Computed values

1. NiCe4Sb4 (Immm): r²SCAN volume 30.4 A^3/atom